Relaxed structures from a DFT study of interstitial H near the interface of HfO2/SiO2 on Si(001)

They can include metastable forms and reference structures, such as a clean host or a free molecule. Learned potentials proposed many of the starting structures, and made any amorphous part.

A periodic cell (H5Hf33O130Si122, charge +1), relaxed in HSE06:
290
Lattice="10.8885 0 0 0 10.8885 0 1.0762 -0.3654 37.9438" pbc="T T T"
O 2.875 2.708 0.124
O 8.332 8.092 0.193
Si 4.042 3.84 0.311
Si 9.467 9.251 0.274
Si 1.621 1.714 0.445
Si 2.01 7.056 0.429
Si 4.112 9.381 0.438
Si 7.204 6.967 0.508
Si 7.506 1.788 0.585
Si 9.176 3.562 0.628
Si 2.842 0.041 1.639
Si 0.241 8.147 1.572
Si 8.485 0.005 1.715
Si 5.679 2.773 1.675
Si 3.033 5.447 1.737
Si 8.309 5.378 1.807
Si 5.641 8.188 1.755
Si 0.111 2.754 1.855
Si 4.277 1.374 2.995
Si 9.784 6.785 3.01
Si 1.535 9.529 3.018
Si 1.56 4.148 3.082
Si 4.351 6.796 3.138
Si 7.04 9.566 3.055
Si 9.789 1.283 3.19
Si 6.931 4.101 3.171
Si 5.638 0.021 4.391
Si 2.931 2.734 4.386
Si 8.357 2.698 4.436
Si 0.217 5.483 4.447
Si 2.919 8.182 4.392
Si 8.407 8.161 4.376
Si 5.649 5.461 4.545
Si 0.258 10.834 4.502
Si 1.609 1.368 5.793
Si 6.989 1.359 5.782
Si 4.254 4.077 5.807
Si 9.736 4.083 5.775
Si 1.573 6.84 5.784
Si 7.062 6.832 5.81
Si 4.291 9.537 5.765
Si 9.738 9.492 5.799
Si 8.367 -0.007 7.112
Si 0.218 2.724 7.132
Si 5.642 2.725 7.135
Si 2.914 5.468 7.135
Si 5.666 8.187 7.138
Si 2.957 0.013 7.158
Si 8.398 5.443 7.161
Si 0.21 8.155 7.161
Si 4.32 1.375 8.519
Si 9.72 1.357 8.472
Si 1.565 4.112 8.488
Si 7.003 4.078 8.493
Si 4.298 6.806 8.489
Si 9.749 6.803 8.532
Si 1.575 9.525 8.494
Si 7.032 9.544 8.5
Si 11.061 -0.025 9.82
Si 8.351 2.704 9.844
Si 2.96 2.782 9.828
Si 2.956 8.179 9.85
Si 5.699 0.022 9.861
Si 5.652 5.442 9.852
Si 11.104 5.44 9.878
Si 8.373 8.174 9.868
Si 1.567 1.377 11.06
Si 9.688 4.083 11.184
Si 1.59 6.82 11.208
Si 6.992 6.815 11.209
Si 4.359 9.534 11.189
Si 7.031 1.356 11.278
Si 4.321 4.103 11.261
Si 9.71 9.535 11.256
Si 2.973 0.086 12.388
Si 11.064 2.652 12.415
Si 5.681 2.728 12.643
Si 2.972 5.516 12.591
Si 8.344 5.463 12.557
Si 5.686 8.18 12.618
Si 11.114 8.173 12.565
Si 8.334 -0.042 12.683
Si 1.533 4.04 13.687
Si 1.675 9.607 13.729
Si 4.284 1.311 13.916
Si 9.79 1.323 13.91
Si 9.734 6.817 13.915
Si 7.018 4.124 14.005
Si 4.261 6.919 14.034
Si 7.007 9.478 14.138
Si 2.625 2.518 15.042
Si 10.938 5.179 15.045
Si 0.566 0.187 15.142
Si 8.73 2.971 15.162
Si 3.287 8.774 15.2
Si 5.1 10.397 15.217
Si 5.862 5.767 15.293
Si 8.244 7.848 15.446
O 1.57 1.395 15.583
O 9.844 4.084 15.649
O 7.066 6.767 15.749
H 0.835 5.8 16.134
O 3.045 3.341 16.381
O 8.173 2.202 16.493
O 11.212 10.254 16.544
H 5.376 -0.065 16.619
O 5.129 5.401 16.702
O 2.502 8.659 16.67
O 8.912 8.105 16.936
Si 1.295 9.369 17.51
Si 2.585 3.398 17.926
O 6.47 3.543 17.899
Si 7.863 2.727 17.986
O 10.04 5.933 17.978
O 1.067 3.998 18.063
Si 5.312 4.647 18.104
Si 9.797 7.522 18.172
O 11.233 8.26 18.205
O 2.664 1.916 18.541
O 9.218 3.496 18.477
O 3.822 4.217 18.61
Si 10.499 4.511 18.619
O 1.97 10.27 18.675
O 7.479 1.51 18.953
O 5.938 5.571 19.283
Si 2.061 0.776 19.488
O 9.03 7.761 19.616
O 11.447 1.281 19.867
O 6.669 10.091 19.966
Si 7.535 0.561 20.239
O 10.709 4.747 20.196
O 9.124 0.265 20.456
O 2.925 0.617 20.842
Si 6.368 5.195 20.795
Si 10.394 1.044 21.038
O 7.811 4.556 21.101
Si 9.198 7.998 21.21
Hf 5.995 8.805 21.271
O 5.266 4.171 21.434
O 6.352 6.666 21.5
O 7.065 1.228 21.627
O 10.342 8.968 21.625
O 3.242 5.785 21.668
Hf 9.712 4.48 21.8
O 10.033 2.426 21.889
O 4.152 8.254 21.903
O 7.841 8.555 22.022
O 9.322 6.588 22.066
O 1.554 7.733 22.147
O 2.831 3.177 22.167
Si 3.875 4.391 22.186
O 11.065 0.304 22.32
Si 3.011 7.211 22.37
O 5.428 10.262 22.566
Hf 3.116 1.063 22.745
O 11.268 4.823 23.144
Hf 0.697 9.262 23.119
Hf 7.57 6.639 23.302
O 2.598 9.99 23.279
Hf 6.57 0.864 23.506
O 4.873 1.942 23.562
O 1.583 1.847 23.728
O 3.834 4.616 23.845
O 6.462 5.017 23.829
Hf 10.432 1.569 23.924
O 8.846 4.879 23.944
O 8.399 1.999 24.001
O 3.336 7.226 24.045
O 5.875 7.613 24.048
Hf 4.445 9.205 24.108
Hf 1.836 3.855 24.166
Hf 10.413 6.052 24.713
O 11.45 7.853 24.655
O 10.635 10.642 24.727
O 8.711 7.449 24.774
O 6.212 10.169 24.888
Hf 7.497 3.621 25.009
Hf 5.038 5.933 24.979
O 3.705 0.35 25.085
O 10.992 3.085 25.253
O 6.561 1.692 25.52
O 1.361 5.506 25.451
Hf 4.524 2.205 25.692
O 2.702 3.037 25.899
O 5.579 4.025 25.943
Hf 2.14 7.344 25.989
O 3.698 8.789 26.018
O 6.685 6.29 26.338
O 3.739 6.038 26.496
O 8.612 9.778 26.515
O 9.777 6.014 26.6
Hf 6.834 -0.227 26.735
Hf 8.296 7.589 26.767
Hf 10.529 10.452 26.774
O 1.454 0.795 26.869
O 7.978 3.765 26.913
O 1.271 9.14 26.871
Hf 3.021 10.489 26.901
O 9.929 1.477 27.048
Hf 0.924 2.732 27.134
O 4.678 0.934 27.359
O 6.501 8.849 27.561
Hf 6.504 4.93 27.889
O 9.968 7.937 28.03
O 1.927 6.911 28.056
O 7.249 1.151 28.183
O 10.378 3.926 28.211
O 2.22 3.802 28.337
Hf 8.862 2.512 28.374
Hf 3.373 5.484 28.437
O 4.89 3.703 28.484
O 8.019 6.176 28.549
Hf 9.952 5.875 28.737
O 5.194 6.417 28.836
O 2.764 9.715 28.873
O 10.612 10.337 28.869
Hf 0.824 8.523 28.968
Hf 5.585 1.895 29.191
O 0.917 1.867 29.38
O 7.285 3.473 29.412
Hf 5.754 8.351 29.373
O 5.383 10.487 29.655
O 3.724 1.512 29.916
O 11.065 6.948 30.124
Hf 2.345 2.958 30.188
O 9.26 1.887 30.27
O 2.893 5.163 30.369
O 7.351 8.22 30.381
Hf 3.588 10.373 30.517
Hf 10.869 0.489 30.583
O 9.537 4.666 30.793
O 4.402 8.484 30.906
O 0.9 9.37 30.889
O 5.841 2.511 31.252
Hf 7.922 3.253 31.39
O 1.936 0.861 31.625
O 1.079 3.727 31.646
Si 7.691 8.417 31.941
Si 10.592 4.51 31.992
O 3.509 3.428 32.073
O 7.052 4.928 32.097
Hf 11.133 7.888 32.135
O 9.147 7.845 32.199
O 9.854 0.091 32.275
Hf 2.536 5.251 32.315
O 2.402 7.256 32.304
O 7.442 9.957 32.332
Si 4.827 2.628 32.521
O 7.811 1.723 32.63
O 11.288 5.822 32.635
O 3.239 9.868 32.711
O 6.479 7.597 32.764
Si 8.389 0.258 32.93
O 4.239 1.167 32.926
Hf 4.099 7.997 32.943
Si 2.746 0.496 33.004
O 4.706 5.964 32.95
O 9.808 3.595 33.107
Si 6.365 5.942 33.106
O 5.407 3.341 33.873
O 11.147 8.745 33.925
O 1.942 0.786 34.338
O 2.517 5.191 34.509
O 7.166 5.853 34.52
O 8.23 0.08 34.552
Si 9.971 3.44 34.766
O 3.44 7.651 34.822
H 2.872 4.398 34.952
O 11.506 2.89 35.117
O 9.245 7.459 35.247
O 8.775 2.506 35.265
O 3.413 2.686 35.334
O 9.611 4.912 35.307
Si 5.103 2.811 35.4
Si 10.724 8.155 35.354
O 6.167 1.576 35.524
Si 1.932 1.936 35.481
Si 8.461 6.063 35.496
Si 2.465 6.57 35.505
Si 7.788 1.246 35.575
O 11.818 6.986 35.646
O 5.422 3.811 36.638
O 10.815 9.197 36.615
O 1.904 1.225 36.921
O 2.846 5.933 36.931
O 7.841 6.004 36.988
O 8.124 0.798 37.073
H 10.712 3.617 37.232
H 5.822 9.581 37.16
O 4.097 7.884 37.908

A periodic cell (H5Hf33O130Si122, charge -1), relaxed in HSE06:
290
Lattice="10.8885 0 0 0 10.8885 0 1.0762 -0.3654 37.9438" pbc="T T T"
O 2.894 2.621 0.169
Si 4.058 3.752 0.245
O 8.346 8.061 0.242
Si 1.616 1.616 0.343
Si 9.476 9.229 0.271
Si 2.027 7.022 0.371
Si 4.134 9.351 0.442
Si 7.213 6.931 0.498
Si 7.557 1.768 0.559
Si 9.208 3.539 0.589
Si 0.267 8.114 1.544
Si 2.844 0.005 1.627
Si 5.698 2.719 1.64
Si 3.056 5.395 1.667
Si 8.501 10.867 1.713
Si 0.144 2.698 1.786
Si 8.326 5.335 1.786
Si 5.658 8.15 1.756
Si 4.297 1.326 2.97
Si 1.583 4.1 3.022
Si 9.805 6.75 2.981
Si 1.554 9.484 3.003
Si 7.058 9.533 3.047
Si 6.946 4.051 3.141
Si 4.354 6.738 3.103
Si 9.819 1.263 3.163
Si 5.651 -0.017 4.378
Si 2.95 2.699 4.35
Si 8.377 2.661 4.415
Si 0.241 5.435 4.405
Si 2.934 8.131 4.371
Si 8.43 8.123 4.356
Si 5.664 5.417 4.515
Si 0.277 10.801 4.478
Si 9.756 4.05 5.75
Si 4.305 9.494 5.745
Si 1.629 1.336 5.768
Si 7.006 1.323 5.764
Si 4.268 4.038 5.783
Si 1.585 6.793 5.761
Si 7.076 6.793 5.783
Si 9.756 9.461 5.779
Si 2.972 -0.023 7.136
Si 8.383 -0.042 7.097
Si 0.235 2.69 7.11
Si 5.657 2.69 7.116
Si 2.929 5.43 7.116
Si 8.415 5.409 7.138
Si 0.227 8.117 7.14
Si 5.683 8.149 7.119
Si 4.333 1.341 8.502
Si 9.736 1.325 8.456
Si 7.018 4.046 8.474
Si 1.579 4.077 8.473
Si 4.311 6.772 8.472
Si 9.762 6.771 8.515
Si 1.589 9.491 8.475
Si 7.046 9.509 8.485
Si 11.076 -0.057 9.805
Si 5.712 -0.01 9.848
Si 2.973 2.748 9.815
Si 8.366 2.673 9.829
Si 5.667 5.41 9.837
Si 2.97 8.148 9.835
Si 11.117 5.409 9.864
Si 8.386 8.142 9.856
Si 1.578 1.346 11.051
Si 4.334 4.074 11.25
Si 9.699 4.053 11.174
Si 1.603 6.79 11.195
Si 7.003 6.783 11.199
Si 4.37 9.506 11.179
Si 9.724 9.505 11.243
Si 7.043 1.327 11.266
Si 2.985 0.058 12.383
Si 11.075 2.624 12.409
Si 5.693 2.7 12.635
Si 8.354 5.433 12.552
Si 2.985 5.489 12.582
Si 11.127 8.144 12.555
Si 5.696 8.151 12.609
Si 8.347 -0.07 12.671
Si 1.544 4.016 13.68
Si 1.683 9.58 13.725
Si 4.293 1.29 13.912
Si 9.796 1.298 13.906
Si 9.745 6.791 13.907
Si 7.025 4.098 14.006
Si 4.27 6.897 14.03
Si 7.019 9.45 14.127
Si 2.635 2.5 15.045
Si 10.947 5.154 15.039
Si 0.574 0.163 15.136
Si 8.735 2.943 15.167
Si 3.296 8.757 15.201
Si 5.114 10.374 15.208
Si 5.868 5.746 15.295
Si 8.259 7.824 15.443
O 1.58 1.37 15.57
O 9.853 4.058 15.636
O 7.081 6.742 15.741
H 0.842 5.774 16.13
O 3.039 3.32 16.387
O 8.186 2.181 16.503
O 11.222 10.239 16.542
H 5.395 -0.09 16.609
O 5.13 5.398 16.704
O 2.518 8.661 16.675
O 8.928 8.09 16.927
Si 1.308 9.366 17.521
Si 2.587 3.386 17.939
O 6.485 3.55 17.872
Si 7.87 2.722 17.996
O 10.047 5.927 17.981
O 1.074 3.999 18.073
Si 5.324 4.645 18.112
Si 9.805 7.516 18.18
O 11.246 8.248 18.197
O 9.229 3.49 18.47
O 2.659 1.906 18.553
O 3.834 4.204 18.605
Si 10.505 4.51 18.643
O 1.972 10.272 18.683
O 7.462 1.517 18.964
O 5.948 5.566 19.284
Si 2.06 0.773 19.52
O 9.037 7.778 19.61
O 11.443 1.274 19.884
O 6.653 10.102 19.984
O 10.708 4.751 20.211
Si 7.525 0.569 20.259
O 9.119 0.283 20.45
Si 6.38 5.216 20.81
O 2.925 0.62 20.865
Si 10.384 1.057 21.06
O 7.818 4.557 21.087
Si 9.203 8.02 21.212
Hf 5.983 8.834 21.324
O 5.268 4.203 21.445
O 6.377 6.696 21.489
O 7.064 1.239 21.641
O 10.365 8.975 21.605
O 3.238 5.801 21.676
Hf 9.709 4.496 21.835
O 4.132 8.265 21.823
O 10.033 2.446 21.891
O 7.859 8.592 22.028
O 9.313 6.606 22.053
O 2.851 3.188 22.178
Si 3.878 4.415 22.206
O 1.548 7.738 22.167
O 11.035 0.311 22.34
Si 3.015 7.237 22.37
O 5.39 10.308 22.591
Hf 3.14 1.075 22.784
Hf 0.694 9.274 23.139
O 11.273 4.84 23.151
Hf 7.581 6.687 23.325
O 2.591 9.997 23.287
Hf 6.575 0.892 23.538
O 4.888 1.984 23.579
O 1.584 1.855 23.721
O 6.469 5.067 23.823
O 3.832 4.652 23.856
O 8.853 4.912 23.94
Hf 10.434 1.582 23.962
O 8.404 2.029 24
O 3.359 7.274 24.041
O 5.877 7.67 24.018
Hf 1.837 3.868 24.188
Hf 4.436 9.258 24.162
O 10.634 -0.239 24.736
Hf 10.422 6.079 24.737
O 11.46 7.876 24.675
O 8.725 7.487 24.781
O 6.231 10.202 24.899
Hf 7.491 3.657 25.019
Hf 5.041 5.972 24.991
O 3.722 0.364 25.072
O 11.004 3.101 25.261
O 6.575 1.728 25.527
O 1.374 5.53 25.456
Hf 4.534 2.233 25.716
O 2.713 3.046 25.895
O 5.579 4.055 25.915
Hf 2.159 7.356 26.029
O 3.713 8.818 26.051
O 6.685 6.332 26.327
O 3.754 6.064 26.509
O 8.608 9.805 26.531
O 9.779 6.046 26.602
Hf 6.831 -0.191 26.768
O 1.461 0.81 26.847
Hf 8.304 7.628 26.795
Hf 10.53 10.469 26.799
O 7.978 3.814 26.907
O 1.293 9.163 26.889
O 9.922 1.494 27.048
Hf 3.02 10.511 26.955
Hf 0.937 2.748 27.183
O 4.7 0.943 27.347
O 6.483 8.897 27.584
Hf 6.512 4.98 27.906
O 9.982 7.978 28.023
O 1.962 6.95 28.077
O 7.262 1.194 28.186
O 10.384 3.965 28.18
O 2.237 3.833 28.323
Hf 8.872 2.554 28.394
O 4.909 3.752 28.455
Hf 3.39 5.503 28.511
O 8.022 6.239 28.536
Hf 9.952 5.899 28.762
O 5.209 6.469 28.857
O 2.786 9.8 28.917
O 10.63 10.367 28.86
Hf 0.843 8.553 28.989
Hf 5.591 1.936 29.209
O 0.908 1.919 29.319
O 7.297 3.524 29.404
Hf 5.724 8.42 29.414
O 5.404 10.58 29.693
O 3.708 1.587 29.866
O 11.073 6.971 30.105
Hf 2.324 3.014 30.217
O 9.279 1.933 30.267
O 2.892 5.125 30.386
O 7.339 8.263 30.375
Hf 10.893 0.524 30.575
Hf 3.611 10.477 30.602
O 9.524 4.73 30.69
O 4.394 8.582 30.944
O 0.877 9.388 30.883
O 5.837 2.547 31.22
Hf 7.909 3.282 31.426
O 1.906 0.896 31.581
O 1.011 3.727 31.655
Si 10.531 4.552 31.935
Si 7.677 8.417 31.948
O 3.489 3.409 32.1
O 7.021 4.961 32.091
Hf 11.126 7.9 32.146
O 9.856 0.063 32.208
O 9.136 7.844 32.179
O 2.359 7.239 32.254
O 7.437 9.951 32.361
Si 4.813 2.587 32.499
Hf 2.488 5.209 32.477
O 7.798 1.684 32.574
O 11.202 5.847 32.609
O 4.219 1.073 32.692
O 6.463 7.61 32.749
O 3.09 9.88 32.76
Si 8.416 0.246 32.903
Si 2.665 0.549 33.034
O 9.613 3.669 32.978
O 4.67 5.991 32.959
Hf 3.981 8.012 32.988
Si 6.317 5.971 33.101
O 5.505 3.205 33.83
O 11.133 8.709 33.947
O 1.866 0.99 34.296
O 2.396 5.221 34.423
O 8.388 0.084 34.526
O 7.093 5.891 34.531
Si 9.84 3.438 34.665
O 3.345 7.642 34.833
O 11.238 2.75 34.948
O 8.557 2.617 35.184
O 9.541 4.933 35.217
O 3.654 2.235 35.271
O 9.193 7.482 35.267
Si 5.181 2.633 35.354
Si 2.388 6.464 35.449
Si 10.699 8.127 35.376
Si 7.847 1.214 35.541
O 6.231 1.389 35.513
Si 8.415 6.072 35.468
Si 1.955 2.125 35.59
O 11.763 6.967 35.738
H 1.98 3.364 36.397
O 5.508 3.656 36.602
O 10.771 9.194 36.626
O 1.946 0.994 36.864
O 2.844 5.913 36.903
O 8.272 0.786 37.031
O 7.834 5.992 36.986
H 10.696 3.582 37.176
H 5.868 9.564 37.185
O 4.136 7.85 37.911

A periodic cell (H5Hf33O130Si122, charge -1), relaxed in HSE06:
290
Lattice="10.8885 0 0 0 10.8885 0 1.0762 -0.3654 37.9438" pbc="T T T"
O 8.38 7.992 0.24
O 2.947 2.637 0.271
Si 4.103 3.782 0.34
Si 9.48 9.187 0.268
Si 7.284 6.815 0.449
Si 2.051 6.985 0.36
Si 1.76 1.551 0.528
Si 4.177 9.304 0.463
Si 7.54 1.69 0.616
Si 9.196 3.484 0.694
Si 0.285 8.075 1.538
Si 5.731 2.705 1.71
Si 3.06 5.394 1.725
Si 5.71 8.057 1.715
Si 2.951 10.822 1.746
Si 8.522 10.808 1.75
Si 0.173 2.647 1.832
Si 8.338 5.29 1.878
Si 9.833 6.726 3.012
Si 1.566 9.43 3.037
Si 4.354 1.308 3.054
Si 1.598 4.07 3.065
Si 4.384 6.724 3.13
Si 7.07 9.462 3.052
Si 9.832 1.216 3.201
Si 6.953 4.026 3.224
Si 2.966 2.671 4.398
Si 0.258 5.405 4.442
Si 2.958 8.099 4.406
Si 8.448 8.086 4.385
Si 5.695 10.818 4.417
Si 8.398 2.624 4.46
Si 0.295 10.76 4.511
Si 5.66 5.395 4.567
Si 1.642 1.301 5.801
Si 7.036 1.278 5.803
Si 4.274 4.01 5.831
Si 9.774 4.019 5.785
Si 1.609 6.757 5.793
Si 7.091 6.763 5.817
Si 9.769 9.425 5.809
Si 4.322 9.465 5.78
Si 0.25 2.658 7.143
Si 5.674 2.653 7.141
Si 8.407 10.811 7.136
Si 2.987 -0.052 7.167
Si 2.939 5.398 7.16
Si 8.427 5.376 7.168
Si 0.243 8.082 7.164
Si 5.699 8.119 7.151
Si 4.345 1.314 8.529
Si 9.753 1.296 8.489
Si 1.587 4.046 8.507
Si 7.029 4.012 8.498
Si 4.325 6.744 8.503
Si 9.774 6.74 8.539
Si 1.6 9.46 8.499
Si 7.058 9.48 8.515
Si 11.091 -0.088 9.832
Si 2.985 2.72 9.843
Si 5.723 -0.035 9.871
Si 8.375 2.643 9.854
Si 5.679 5.378 9.861
Si 11.123 5.379 9.89
Si 2.98 8.121 9.858
Si 8.398 8.111 9.88
Si 1.589 1.318 11.076
Si 9.703 4.027 11.195
Si 1.61 6.764 11.214
Si 7.012 6.756 11.219
Si 4.377 9.484 11.196
Si 7.051 1.302 11.288
Si 4.343 4.047 11.274
Si 9.733 9.477 11.265
Si 2.995 0.033 12.406
Si 11.079 2.597 12.424
Si 8.36 5.406 12.571
Si 2.991 5.465 12.598
Si 5.701 8.13 12.618
Si 11.136 8.117 12.575
Si 8.354 -0.096 12.688
Si 5.702 2.675 12.658
Si 1.546 3.993 13.689
Si 1.688 9.557 13.742
Si 4.301 1.267 13.935
Si 9.797 1.275 13.921
Si 9.749 6.766 13.922
Si 7.027 4.078 14.024
Si 4.271 6.883 14.036
Si 7.019 9.427 14.137
Si 0.575 0.141 15.148
Si 2.635 2.48 15.054
Si 10.953 5.131 15.053
Si 8.737 2.921 15.18
Si 3.299 8.738 15.22
Si 5.12 10.351 15.228
Si 5.864 5.733 15.298
Si 8.256 7.805 15.445
O 1.583 1.347 15.575
O 9.861 4.031 15.644
O 7.082 6.719 15.75
H 0.856 5.751 16.136
O 3.026 3.312 16.389
O 8.179 2.161 16.511
O 11.221 10.217 16.549
H 5.41 -0.118 16.628
O 5.091 5.402 16.689
O 2.521 8.644 16.691
O 8.928 8.093 16.917
Si 1.306 9.349 17.535
O 6.472 3.57 17.828
Si 2.567 3.377 17.94
Si 7.845 2.728 17.993
O 10.028 5.919 17.952
O 1.054 3.99 18.068
Si 5.298 4.647 18.096
Si 9.796 7.507 18.172
O 11.244 8.226 18.198
O 2.638 1.895 18.545
O 9.207 3.489 18.467
O 3.816 4.196 18.6
Si 10.485 4.508 18.633
O 1.96 10.262 18.692
O 7.401 1.546 18.968
O 5.92 5.576 19.258
Si 2.038 0.769 19.523
O 9.016 7.772 19.588
O 11.418 1.271 19.87
O 6.61 10.12 19.964
Si 7.487 0.579 20.25
O 10.684 4.77 20.196
O 9.085 0.297 20.407
Si 6.341 5.236 20.789
O 2.901 0.629 20.866
Si 10.343 1.068 21.036
O 7.779 4.578 21.061
Si 9.178 8.035 21.189
Hf 5.943 8.858 21.313
O 5.231 4.222 21.422
O 6.338 6.718 21.458
O 7.047 1.24 21.641
O 10.339 8.996 21.566
O 3.201 5.819 21.652
Hf 9.667 4.505 21.812
O 4.087 8.286 21.768
O 9.987 2.46 21.855
O 9.29 6.624 22.034
O 7.83 8.607 21.991
O 1.509 7.757 22.144
O 2.82 3.205 22.157
Si 3.843 4.435 22.189
O 10.977 0.327 22.326
Si 2.979 7.261 22.338
O 5.352 10.335 22.577
Hf 3.115 1.1 22.783
O 11.232 4.851 23.113
Hf 0.661 9.302 23.112
Hf 7.541 6.71 23.288
O 2.558 10.016 23.266
Hf 6.541 0.915 23.538
O 4.864 2.02 23.567
O 1.542 1.874 23.689
O 3.792 4.674 23.836
O 6.421 5.096 23.795
Hf 10.393 1.6 23.947
O 8.808 4.941 23.903
O 8.364 2.06 23.984
O 3.328 7.299 24.007
O 5.837 7.707 23.967
Hf 4.399 9.281 24.14
Hf 1.793 3.891 24.159
O 11.426 7.918 24.643
O 10.602 -0.212 24.73
Hf 10.386 6.128 24.668
O 8.683 7.544 24.714
O 6.162 10.241 24.903
O 3.667 0.415 25.04
Hf 7.451 3.695 24.993
Hf 4.999 6.009 24.965
O 10.968 3.115 25.23
O 1.332 5.566 25.401
O 6.537 1.766 25.521
Hf 4.498 2.285 25.703
O 2.669 3.082 25.873
O 5.538 4.098 25.899
Hf 2.112 7.386 26.001
O 3.675 8.846 26.017
O 6.637 6.381 26.277
O 3.708 6.101 26.488
O 9.738 6.107 26.518
O 8.536 9.887 26.473
Hf 8.256 7.697 26.729
Hf 6.766 -0.131 26.777
O 1.406 0.836 26.842
O 1.27 9.21 26.846
Hf 10.462 10.483 26.794
O 7.94 3.873 26.873
Hf 2.975 10.554 26.896
O 9.871 1.52 27.057
Hf 0.894 2.78 27.154
O 4.646 0.993 27.332
O 6.468 8.93 27.573
Hf 6.482 5.04 27.884
O 9.97 8.107 27.89
O 1.87 6.949 28.033
O 10.366 4.012 28.061
O 7.206 1.254 28.189
O 2.204 3.857 28.317
Hf 8.836 2.636 28.372
O 4.853 3.797 28.434
O 8.012 6.331 28.443
Hf 3.347 5.531 28.488
Hf 9.967 5.991 28.652
O 5.175 6.499 28.825
O 2.773 9.783 28.849
Hf 0.832 8.641 28.945
O 10.59 10.422 28.872
Hf 5.54 2.006 29.212
O 0.876 1.954 29.325
O 7.225 3.574 29.361
Hf 5.729 8.434 29.405
O 5.351 10.575 29.665
O 3.661 1.596 29.892
O 11.023 7.123 30.052
O 9.232 1.99 30.241
Hf 2.279 3.054 30.213
O 9.549 4.907 30.383
O 2.853 5.176 30.378
O 7.322 8.295 30.41
Hf 3.554 10.449 30.538
Hf 10.843 0.6 30.572
O 4.378 8.565 30.918
O 0.951 9.489 30.858
O 5.739 2.601 31.245
Hf 7.855 3.347 31.417
O 1.873 0.963 31.64
O 11.776 3.805 31.575
Si 10.386 4.684 31.748
O 6.886 5.055 31.918
Si 7.685 8.498 31.97
O 3.385 3.469 32.124
Hf 11.145 7.997 32.105
O 9.819 0.146 32.223
O 9.172 7.998 32.182
O 2.359 7.275 32.263
Hf 2.319 5.252 32.429
O 7.402 10.032 32.367
Si 4.738 2.694 32.531
O 11.141 5.936 32.473
O 7.733 1.764 32.624
O 9.293 3.974 32.647
O 3.157 9.915 32.705
O 6.544 7.659 32.834
Si 8.373 0.333 32.917
O 4.189 1.198 32.876
Si 2.687 0.549 33.012
Hf 4.028 7.989 32.975
Si 6.396 5.997 33.091
O 4.746 6.059 33.066
H 10.722 2.765 33.72
O 5.393 3.341 33.882
O 11.207 8.715 33.962
O 1.913 0.847 34.367
O 2.353 5.268 34.391
O 7.327 5.741 34.429
O 8.371 0.129 34.545
O 3.386 7.679 34.841
Si 10.34 3.232 35.036
O 9.837 4.78 35.24
O 9.331 7.342 35.226
Si 5.226 2.775 35.413
Si 8.636 5.887 35.403
Si 2.452 6.484 35.443
Si 10.767 8.11 35.376
O 6.374 1.628 35.526
O 3.652 2.374 35.487
Si 7.958 1.229 35.642
O 9.021 2.443 35.573
Si 2.148 1.788 35.675
O 11.792 2.825 35.788
O 11.867 7.025 35.837
O 10.738 9.193 36.627
O 5.504 3.756 36.698
O 8.028 5.813 36.929
O 2.938 5.871 36.878
O 2.196 0.845 37.001
O 8.148 0.646 37.139
H 5.871 9.554 37.204
H 10.623 3.768 37.374
O 4.135 7.846 37.937
